Simulation summary

rev-vdW-DF2 run on adsorbate-free Ru(0001), band of the symmetric C-H stretch of CH2 bonded to O and Ru (one mode per cell) at the reacting site after the step OMe* → H2C=O* + H* (earlier: OMe is adsorbed alone), simulation cell of 1.0 nm² (remark: the product may have lower forms) finished: mean length of the bonds involved in the stretch = 1.105 Å
rev-vdW-DF2 run on β-Si3N4(0001) with 6.0 NH2 and 6.0 NH per nm², band of the symmetric N-H stretch of NH2 bonded to Si (one mode per cell) at the reacting site before the step N-H* + N-HfCl3* → (N)2HfCl2* + HCl (earlier: HfCl4 binds at N-H and loses Cl as HCl), 1.5 nm² cell finished: mean length of the bonds involved in the stretch = 1.018 Å
rev-vdW-DF2 run on hydroxylated monoclinic HfO2(-111), with 2.3 terminal OH and 2.3 bridging OH per nm², band of the antisymmetric Hf-O stretch of O bonded to C and two Hf (mixed with the symmetric Hf-O stretch of OH bonded to two Hf; one mode per cell) at the reacting site after the step O-H* + Hf(OMe)4 → O-Hf(OMe)3* + MeOH, 1.3 nm² cell (remark: the product may have lower forms) finished: mean length of the bonds involved in the stretch = 2.073 Å
PBEsol run on Si(001)-(2×1) surface terminated with hydrogen except at the reaction site, band of the Si-Si stretch of SiH3 bonded to Si (mixed with the motion of the slab's own bonds; one mode per cell) at the reacting site after the step Si2H6(g) → SiH3* + SiH3* (at the two atoms of one dimer (bare Si and bare C)), simulation cell of 2.4 nm² (remark: the product may have lower forms) finished: mean length of the bonds involved in the stretch = 2.346 Å
r²SCAN+rVV10 run on (101)-oriented alpha-cristobalite SiO2 with 4.9 Q3 Si-OH surface sites per nm², band of the C-C stretch of CH bonded to two C and Hf (mixed with the bend of CH bonded to two C and Hf; the higher in wavenumber of 2 such; 4 modes per cell) at the reacting site after the step O-Hf(C5H5)2Cl* + H2O → O-Hf(C5H5)2(OH)* + HCl (earlier: HfCp2Cl2 binds at O-H and loses Cl as HCl), simulation cell of 1.6 nm² (remark: the product may have lower forms) finished: mean length of the bonds involved in the stretch = 1.415 Å, Cartesian force constant of the bonded pair projected onto the bond axis = 29.2 eV/Å²
PBEsol run on hydroxylated h-La2O3(0001) slab carrying 10.0 OH groups per nm², band of the Hf-O stretch of O bonded to Hf and three La (mixed with the La-O stretch of O bonded to Hf and three La; one mode per cell) at the reacting site after the step O-H* + HfCl4 → O-HfCl3* + HCl, simulation cell of 1.2 nm² (remark: one of several forms of this termination; the product may have lower forms) finished: mean length of the bonds involved in the stretch = 1.958 Å
r²SCAN+rVV10 run on a-InGaZnO4 with 6.9 surface OH sites per nm², band of the antisymmetric C-H stretch of CH3 bonded to Sn (4 modes per cell) at the reacting site after the step O-SnMe3* + H2O → O-SnMe2(OH)* + CH4 (earlier: SnMe4 binds at O-H and loses Me as CH4), simulation cell of 1.2 nm² (remark: one small patch, and a learned potential made the glass; the product may have lower forms) finished: mean length of the bonds involved in the stretch = 1.091 Å, Cartesian force constant of the bonded pair projected onto the bond axis = 31.1 eV/Å²
rev-vdW-DF2 run on adsorbate-free Cu(110), band of the symmetric C-H stretch of CH3 bonded to Si (3 modes per cell) at the reacting site after the step SiMe3(NMe2) → SiMe3* + NMe2*, simulation cell of 1.1 nm² (remark: the product may have lower forms) finished: mean length of the bonds involved in the stretch = 1.105 Å